{"formula": "a-InGaZnO4", "case": "O atom (bonded to 1 In, 1 Ga and 1 Zn; 3.17 Å from the defect) at interstitial H (charge +1; as a hydroxyl; nearest metals Ga at 2.5 Å, Zn at 2.5 Å, Zn at 2.5 Å, Zn at 2.6 Å and Ga at 3.0 Å)", "xc": "DFT-r2SCAN", "remark": "not checked against measurements; a learned potential made the glass; without the cell's charged background, about 0.2 eV higher per unit of positive charge; with the core hole its sign may differ", "initial-state chemical shift of the O 1s binding energy from its mean in the defect-free film [eV]": 0.10, "initial-state ΔBE(O 1s) vs. the same atom without the defect [eV]": 0.18}
{"formula": "amorphous In-Ga-Zn oxide (In:Ga:Zn = 2:3:1)", "case": "O atom (bonded to 3 Ga; 3.59 Å from the defect) at interstitial H (charge +1; as a hydroxyl; nearest metals Ga at 2.6 Å, Zn at 2.6 Å, Ga at 2.6 Å, Ga at 2.9 Å and Ga at 3.3 Å)", "xc": "DFT-r2SCAN", "remark": "not checked against measurements; a learned potential made the glass; without the cell's charged background, about 0.2 eV higher per unit of positive charge; with the core hole its sign may differ", "initial-state chemical shift of the O 1s binding energy from its mean in the defect-free film [eV]": 0.82, "initial-state ΔBE(O 1s) vs. the same atom without the defect [eV]": 0.02}
{"formula": "amorphous In-Ga oxide (In:Ga = 1:1)", "case": "O atom (bonded to 3 Ga; 3.73 Å from the defect) at interstitial H (charge -1; as a hydroxyl; nearest metals Ga at 2.4 Å, Ga at 2.5 Å, In at 2.7 Å, In at 2.7 Å and Ga at 2.7 Å)", "xc": "DFT-r2SCAN", "remark": "not checked against measurements; a learned potential made the glass; metals trap two of the electrons, and in HSE06 such forms are almost never as stable as charge +1; includes a lasting rearrangement of the glass; without the cell's charged background, about 0.2 eV higher per unit of positive charge; with the core hole its sign may differ", "initial-state chemical shift of the O 1s binding energy from its mean in the defect-free film [eV]": 0.47, "initial-state ΔBE(O 1s) vs. the same atom without the defect [eV]": 0.32}
{"formula": "amorphous In-Ga-Zn oxide (In:Ga:Zn = 1:1:2)", "case": "O atom (bonded to 1 In, 1 Ga and 1 Zn; 3.18 Å from the defect) at interstitial H (charge -1; as a hydroxyl; nearest metals Ga at 2.5 Å, Zn at 2.8 Å, In at 2.9 Å, Ga at 3.0 Å and Zn at 3.3 Å)", "xc": "DFT-r2SCAN", "remark": "not checked against measurements; a learned potential made the glass; metals trap two of the electrons, and in HSE06 such forms are almost never as stable as charge +1; includes a lasting rearrangement of the glass; without the cell's charged background, about 0.2 eV higher per unit of positive charge; with the core hole its sign may differ", "initial-state chemical shift of the O 1s binding energy from its mean in the defect-free film [eV]": -0.47, "initial-state ΔBE(O 1s) vs. the same atom without the defect [eV]": 0.10}
{"formula": "In-Ga-Zn oxide (amorphous, 10:1:1 metal atomic ratio)", "case": "O atom (bonded to 4 In; 3.09 Å from the defect) at interstitial H (charge +1; as a hydroxyl; nearest metals In at 2.6 Å, In at 2.7 Å, In at 2.8 Å, Ga at 3.0 Å and In at 3.2 Å)", "xc": "DFT-r2SCAN", "remark": "not checked against measurements; a learned potential made the glass; without the cell's charged background, about 0.2 eV higher per unit of positive charge; with the core hole its sign may differ", "initial-state chemical shift of the O 1s binding energy from its mean in the defect-free film [eV]": -0.14, "initial-state ΔBE(O 1s) vs. the same atom without the defect [eV]": 0.15}
{"formula": "In-Ga-Zn oxide (amorphous, 3:1:2 metal atomic ratio)", "case": "O atom (bonded to 2 In and 1 Zn; 3.42 Å from the defect) at an O vacancy (charge 0; the missing O was bonded to 1 In, 2 Ga and 1 Zn; nearest metals In at 1.7 Å, Ga at 2.0 Å, Zn at 2.1 Å, Ga at 2.2 Å and In at 3.7 Å)", "xc": "DFT-r2SCAN", "remark": "not checked against measurements; a learned potential made the glass; it may ionize in a larger cell; with the core hole its sign may differ", "initial-state chemical shift of the O 1s binding energy from its mean in the defect-free film [eV]": -0.13, "initial-state ΔBE(O 1s) vs. the same atom without the defect [eV]": 0.19}
{"formula": "In-Ga-Zn oxide (amorphous, 2:2:1 metal atomic ratio)", "case": "O atom (bonded to 1 In, 2 Ga and 1 Zn; 3.13 Å from the defect) at interstitial H (charge -1; as H on metal; nearest metals In at 1.9 Å, In at 2.0 Å, Zn at 2.5 Å, Ga at 2.7 Å and Zn at 3.1 Å)", "xc": "DFT-r2SCAN", "remark": "not checked against measurements; a learned potential made the glass; usually not the lowest form at this charge; includes a lasting rearrangement of the glass; without the cell's charged background, about 0.2 eV higher per unit of positive charge; with the core hole its sign may differ", "initial-state chemical shift of the O 1s binding energy from its mean in the defect-free film [eV]": 0.93, "initial-state ΔBE(O 1s) vs. the same atom without the defect [eV]": 0.26}
{"formula": "In-Ga-Zn oxide (amorphous, 2:1:3 metal atomic ratio)", "case": "O atom (bonded to 2 In, 1 Ga and 1 Zn; to 1 In, 1 Ga and 1 Zn without the defect; 2.69 Å from the defect) at an O vacancy (charge +2; the missing O was bonded to 2 In, 1 Ga and 1 Zn; nearest metals In at 2.2 Å, Ga at 2.3 Å, In at 2.3 Å, Zn at 2.9 Å and Zn at 3.4 Å)", "xc": "DFT-r2SCAN", "remark": "not checked against measurements; a learned potential made the glass; includes a lasting rearrangement of the glass; without the cell's charged background, about 0.2 eV higher per unit of positive charge; with the core hole its sign may differ", "initial-state chemical shift of the O 1s binding energy from its mean in the defect-free film [eV]": 0.51, "initial-state ΔBE(O 1s) vs. the same atom without the defect [eV]": 0.35}
{"formula": "non-crystalline In-Zn oxide of metal composition In:Zn = 1:3", "case": "O atom (neighbours Zn at 1.94 Å (which has 3 O), Zn at 1.95 Å (4 O), In at 2.10 Å (6 O), Zn at 2.16 Å (4 O); 2.48 Å from the defect) at interstitial H (charge -1; as H on metal; nearest metals Zn at 1.7 Å, Zn at 1.8 Å, Zn at 2.5 Å, Zn at 2.6 Å and Zn at 3.0 Å)", "xc": "DFT-r2SCAN", "remark": "not checked against measurements; a learned potential made the glass; usually not the lowest form at this charge; includes a lasting rearrangement of the glass; without the cell's charged background, about 0.2 eV higher per unit of positive charge; with the core hole its sign may differ", "initial-state chemical shift of the O 1s binding energy from its mean in the defect-free film [eV]": -0.45, "initial-state ΔBE(O 1s) vs. the same atom without the defect [eV]": -0.63}
{"formula": "non-crystalline In-Zn oxide of metal composition In:Zn = 1:1", "case": "O atom (of a hydroxyl; neighbours In at 2.20 Å (which has 4 O), In at 2.24 Å (6 O), In at 2.27 Å (5 O); H at 1.007 Å; 1.01 Å from the defect) at interstitial H (charge -1; as a hydroxyl; nearest metals Zn at 2.3 Å, In at 2.5 Å, In at 2.6 Å, In at 2.8 Å and In at 2.8 Å)", "xc": "DFT-r2SCAN", "remark": "not checked against measurements; a learned potential made the glass; metals trap two of the electrons, and in HSE06 such forms are almost never as stable as charge +1; includes a lasting rearrangement of the glass; without the cell's charged background, about 0.2 eV higher per unit of positive charge; with the core hole its sign may differ", "initial-state chemical shift of the O 1s binding energy from its mean in the defect-free film [eV]": 0.54, "initial-state ΔBE(O 1s) vs. the same atom without the defect [eV]": 0.29}
{"formula": "In-Ga-Zn oxide (amorphous, 1:3:2 metal atomic ratio)", "case": "O atom (bonded to 4 Zn; 3.91 Å from the defect) at interstitial H (charge +1; as a hydroxyl; nearest metals Ga at 2.4 Å, Zn at 2.5 Å, Ga at 2.9 Å, In at 3.0 Å and In at 3.0 Å)", "xc": "DFT-r2SCAN", "remark": "not checked against measurements; a learned potential made the glass; without the cell's charged background, about 0.2 eV higher per unit of positive charge; with the core hole its sign may differ", "initial-state chemical shift of the O 1s binding energy from its mean in the defect-free film [eV]": -0.03, "initial-state ΔBE(O 1s) vs. the same atom without the defect [eV]": 0.23}
{"formula": "non-crystalline In-Zn oxide of metal composition In:Zn = 1:5", "case": "O atom (bonded to 3 In and 1 Zn; 2.66 Å from the defect) at an O vacancy holding two H (charge 0; as two H on metals; the missing O was bonded to 1 In and 3 Zn; nearest metals Zn at 2.0 Å, Zn at 2.1 Å, In at 2.4 Å, Zn at 2.6 Å and Zn at 2.6 Å)", "xc": "DFT-r2SCAN", "remark": "not checked against measurements; a learned potential made the glass; with the core hole its sign may differ", "initial-state chemical shift of the O 1s binding energy from its mean in the defect-free film [eV]": -0.12, "initial-state ΔBE(O 1s) vs. the same atom without the defect [eV]": -0.12}
{"formula": "amorphous In-Ga-Zn oxide (In:Ga:Zn = 2:1:1)", "case": "O atom (bonded to 2 In and 2 Zn; 2.50 Å from the defect) at an O vacancy holding one H (charge +1; as H on metal; the missing O was bonded to 1 In, 1 Ga and 2 Zn; nearest metals In at 1.9 Å, Zn at 2.0 Å, Zn at 2.1 Å, Ga at 2.2 Å and Ga at 3.6 Å)", "xc": "DFT-r2SCAN", "remark": "not checked against measurements; a learned potential made the glass; without the cell's charged background, about 0.2 eV higher per unit of positive charge; with the core hole its sign may differ", "initial-state chemical shift of the O 1s binding energy from its mean in the defect-free film [eV]": 0.14, "initial-state ΔBE(O 1s) vs. the same atom without the defect [eV]": 0.27}
{"formula": "non-crystalline Ga-Zn oxide of metal composition Ga:Zn = 1:1", "case": "O atom (bonded to 1 Ga and 2 Zn; 3.45 Å from the defect) at an O vacancy (charge +2; the missing O was bonded to 1 Ga and 3 Zn; nearest metals Ga at 2.5 Å, Zn at 2.6 Å, Zn at 2.7 Å, Zn at 2.8 Å and Ga at 3.6 Å)", "xc": "DFT-r2SCAN", "remark": "not checked against measurements; a learned potential made the glass; includes a lasting rearrangement of the glass; without the cell's charged background, about 0.2 eV higher per unit of positive charge; with the core hole its sign may differ", "initial-state chemical shift of the O 1s binding energy from its mean in the defect-free film [eV]": -0.31, "initial-state ΔBE(O 1s) vs. the same atom without the defect [eV]": 0.16}
{"formula": "amorphous In-Ga oxide (In:Ga = 3:1)", "case": "O atom (neighbours Ga at 2.01 Å (which has 5 O), In at 2.18 Å (6 O), In at 2.18 Å (5 O), In at 2.19 Å (6 O); 3.07 Å from the defect) at an O vacancy (charge +2; the missing O was bonded to 3 In and 1 Ga; nearest metals Ga at 1.9 Å, In at 2.3 Å, In at 2.5 Å, In at 2.5 Å and In at 3.4 Å)", "xc": "DFT-r2SCAN", "remark": "not checked against measurements; a learned potential made the glass; includes a lasting rearrangement of the glass; without the cell's charged background, about 0.2 eV higher per unit of positive charge; with the core hole its sign may differ", "initial-state chemical shift of the O 1s binding energy from its mean in the defect-free film [eV]": 0.21, "initial-state ΔBE(O 1s) vs. the same atom without the defect [eV]": -0.62}
{"formula": "a-In2O3", "case": "O atom (bonded to 3 In; 3.97 Å from the defect) at interstitial H (charge -1; as H on metal; nearest metals In at 1.9 Å, In at 1.9 Å, In at 2.6 Å, In at 2.6 Å and In at 3.8 Å)", "xc": "DFT-r2SCAN", "remark": "not checked against measurements; a learned potential made the glass; usually not the lowest form at this charge; without the cell's charged background, about 0.2 eV higher per unit of positive charge; with the core hole its sign may differ", "initial-state chemical shift of the O 1s binding energy from its mean in the defect-free film [eV]": 0.14, "initial-state ΔBE(O 1s) vs. the same atom without the defect [eV]": 0.00}
{"formula": "In-Ga-Zn oxide (amorphous, 1:1:4 metal atomic ratio)", "case": "O atom (bonded to 1 In, 1 Ga and 1 Zn; 2.98 Å from the defect) at an O vacancy holding one H (charge -1; as H on metal; the missing O was bonded to 1 Ga and 2 Zn; nearest metals Ga at 1.9 Å, Zn at 2.0 Å, Zn at 2.5 Å, Zn at 3.5 Å and Zn at 3.6 Å)", "xc": "DFT-r2SCAN", "remark": "not checked against measurements; a learned potential made the glass; metals trap two of the electrons, and in HSE06 such forms are almost never as stable as charge +1; includes a lasting rearrangement of the glass; without the cell's charged background, about 0.2 eV higher per unit of positive charge; with the core hole its sign may differ", "initial-state chemical shift of the O 1s binding energy from its mean in the defect-free film [eV]": -0.03, "initial-state ΔBE(O 1s) vs. the same atom without the defect [eV]": 0.35}
{"formula": "non-crystalline In-Zn oxide of metal composition In:Zn = 2:1", "case": "O atom (bonded to 3 In and 1 Zn; 3.56 Å from the defect) at interstitial H (charge -1; as a hydroxyl; nearest metals In at 2.6 Å, Zn at 2.7 Å, In at 2.7 Å, In at 2.7 Å and Zn at 2.8 Å)", "xc": "DFT-r2SCAN", "remark": "not checked against measurements; a learned potential made the glass; it may ionize in a larger cell; metals trap two of the electrons, and in HSE06 such forms are almost never as stable as charge +1; without the cell's charged background, about 0.2 eV higher per unit of positive charge; with the core hole its sign may differ", "initial-state chemical shift of the O 1s binding energy from its mean in the defect-free film [eV]": -0.27, "initial-state ΔBE(O 1s) vs. the same atom without the defect [eV]": -0.05}
{"formula": "In-Ga-Zn oxide (amorphous, 5:1:6 metal atomic ratio)", "case": "O atom (bonded to 2 In and 2 Zn; 2.42 Å from the defect) at interstitial H (charge -1; as a hydroxyl; nearest metals Zn at 2.3 Å, Zn at 2.4 Å, Zn at 2.8 Å, Zn at 2.8 Å and In at 2.8 Å)", "xc": "DFT-r2SCAN", "remark": "not checked against measurements; a learned potential made the glass; it may ionize in a larger cell; metals trap two of the electrons, and in HSE06 such forms are almost never as stable as charge +1; includes a lasting rearrangement of the glass; without the cell's charged background, about 0.2 eV higher per unit of positive charge; with the core hole its sign may differ", "initial-state chemical shift of the O 1s binding energy from its mean in the defect-free film [eV]": -0.26, "initial-state ΔBE(O 1s) vs. the same atom without the defect [eV]": -0.17}
{"formula": "In-Ga-Zn oxide (amorphous, 4:1:1 metal atomic ratio)", "case": "O atom (bonded to 3 In and 1 Ga; 3.62 Å from the defect) at interstitial H (charge +1; as a hydroxyl; nearest metals In at 2.5 Å, In at 2.6 Å, In at 2.8 Å, Ga at 3.1 Å and In at 3.1 Å)", "xc": "DFT-r2SCAN", "remark": "not checked against measurements; a learned potential made the glass; without the cell's charged background, about 0.2 eV higher per unit of positive charge; with the core hole its sign may differ", "initial-state chemical shift of the O 1s binding energy from its mean in the defect-free film [eV]": -0.07, "initial-state ΔBE(O 1s) vs. the same atom without the defect [eV]": 0.05}
{"formula": "In-Ga-Zn oxide (amorphous, 1:2:1 metal atomic ratio)", "case": "O atom (bonded to 1 In and 2 Ga; 2.95 Å from the defect) at an O vacancy holding one H (charge -1; as H on metal; the missing O was bonded to 3 In and 1 Ga; nearest metals Ga at 2.3 Å, In at 2.3 Å, In at 2.4 Å, In at 2.5 Å and Zn at 3.1 Å)", "xc": "DFT-r2SCAN", "remark": "not checked against measurements; a learned potential made the glass; it may ionize in a larger cell; metals trap two of the electrons, and in HSE06 such forms are almost never as stable as charge +1; includes a lasting rearrangement of the glass; without the cell's charged background, about 0.2 eV higher per unit of positive charge; with the core hole its sign may differ", "initial-state chemical shift of the O 1s binding energy from its mean in the defect-free film [eV]": 0.20, "initial-state ΔBE(O 1s) vs. the same atom without the defect [eV]": -0.18}
{"formula": "a-Ga2O3", "case": "O atom (bonded to 3 Ga; 3.27 Å from the defect) (the higher in shift of 2 such) at interstitial H (charge +1; as a hydroxyl; nearest metals Ga at 2.4 Å, Ga at 2.5 Å, Ga at 2.6 Å, Ga at 2.7 Å and Ga at 3.2 Å)", "xc": "DFT-r2SCAN", "remark": "not checked against measurements; a learned potential made the glass; without the cell's charged background, about 0.2 eV higher per unit of positive charge; with the core hole its sign may differ", "initial-state chemical shift of the O 1s binding energy from its mean in the defect-free film [eV]": 0.10, "initial-state ΔBE(O 1s) vs. the same atom without the defect [eV]": 0.27}
{"formula": "In-Ga-Zn oxide (amorphous, 4:2:3 metal atomic ratio)", "case": "O atom (bonded to 1 In and 3 Zn; 2.89 Å from the defect) at an O vacancy holding two H (charge +2; as one H on metal and a hydroxyl; the missing O was bonded to 3 In and 1 Zn; nearest metals In at 2.0 Å, Zn at 2.1 Å, In at 2.3 Å, In at 2.7 Å and Ga at 3.1 Å)", "xc": "DFT-r2SCAN", "remark": "not checked against measurements; a learned potential made the glass; without the cell's charged background, about 0.2 eV higher per unit of positive charge; with the core hole its sign may differ", "initial-state chemical shift of the O 1s binding energy from its mean in the defect-free film [eV]": 0.29, "initial-state ΔBE(O 1s) vs. the same atom without the defect [eV]": 0.58}
{"formula": "non-crystalline In-Ga oxide of metal composition In:Ga = 1:2", "case": "O atom (bonded to 1 In and 2 Ga; 3.25 Å from the defect) at an O vacancy (charge +2; the missing O was bonded to 1 In and 2 Ga; nearest metals Ga at 1.7 Å, Ga at 1.9 Å, In at 2.2 Å, In at 3.2 Å and Ga at 3.5 Å)", "xc": "DFT-r2SCAN", "remark": "not checked against measurements; a learned potential made the glass; without the cell's charged background, about 0.2 eV higher per unit of positive charge; with the core hole its sign may differ", "initial-state chemical shift of the O 1s binding energy from its mean in the defect-free film [eV]": -0.03, "initial-state ΔBE(O 1s) vs. the same atom without the defect [eV]": -0.23}
{"formula": "non-crystalline Ga-Zn oxide of metal composition Ga:Zn = 2:1", "case": "O atom (bonded to 2 Ga and 1 Zn; 3.73 Å from the defect) at interstitial H (charge -1; as a hydroxyl; nearest metals Ga at 2.5 Å, Ga at 2.5 Å, Zn at 2.6 Å, Zn at 2.7 Å and Ga at 3.1 Å)", "xc": "DFT-r2SCAN", "remark": "not checked against measurements; a learned potential made the glass; metals trap two of the electrons, and in HSE06 such forms are almost never as stable as charge +1; includes a lasting rearrangement of the glass; without the cell's charged background, about 0.2 eV higher per unit of positive charge; with the core hole its sign may differ", "initial-state chemical shift of the O 1s binding energy from its mean in the defect-free film [eV]": -0.30, "initial-state ΔBE(O 1s) vs. the same atom without the defect [eV]": 0.03}